DFT results

According to rMS-RPBEl, tetragonal Nb-Cu compound Nb3Cu2 (space group I4/mmm) has a density of states N(E) averaged over approximately E_F ± 0.4 eV of 0.615 states/eV per atom.

At the r2SCAN-L level, 1T-ZrTe2 shows a density of states N(E) averaged over approximately E_F ± 0.4 eV of 0.284 states/eV per atom.

According to r2SCAN+SOC, monoclinic Pd-Cu-In compound Pd8CuIn2 (space group C2/m) has a density of states N(E) averaged over approximately E_F ± 0.4 eV of 0.564 states/eV per atom.

According to HSE06, a neutral V_{Fe} center in orthorhombic Ru-Fe-Ir compound RuFeIr4 (space group Pmmm) (36-atom supercell) has a density of states N(E) averaged over approximately E_F ± 0.4 eV of 0.700 states/eV per atom, a spin polarization near E_F of -5.15 %, a net spin magnetisation per cell of 15.21 Bohr magnetons and a largest local spin magnetic moment μ_spin of 3.550 Bohr magnetons.

According to r2SCAN, tetragonal Ag-Zn-In compound Ag5ZnIn (space group P4/mmm) has a density of states N(E) averaged over approximately E_F ± 0.4 eV of 0.326 states/eV per atom.

According to LDA, orthorhombic Mo3 S4 Te4 V1 (space group Imm2) has a density of states N(E) averaged over approximately E_F ± 0.4 eV of 0.436 states/eV per atom.

At the vdW-DF2 level, tetragonal molybdenum silicide Mo2Si (space group I4/mcm) shows a density of states N(E) averaged over approximately E_F ± 0.4 eV of 0.758 states/eV per atom.

According to HSE06, rhombohedral Pt-In compound Pt3In4 (space group R-3m) has a density of states N(E) averaged over approximately E_F ± 0.4 eV of 0.357 states/eV per atom.